Formula; Symmetry; Case; Method; Result
ordered In0.875Al0.125N; Pm, No. 6; (001)-plane biaxial strain: -1%; r²SCAN; "strain energy 2.859 meV per atom; mean in-plane stress σ_∥ (positive = tensile) -2.871 GPa"
Sc3GaO6; R3, No. 146; (11-20)-plane biaxial strain: -3%; PBEsol; electron effective mass 1.80 mₑ